Crystal, Space group, Theory, "Energy of mixing ΔE_mix (reference states: GaAlBi2 and GaAlSb2, both in space group I-42d) [meV atom⁻¹]"
Ga2Al2Bi3Sb, "C2, no. 5", r²SCAN+rVV10, 3.342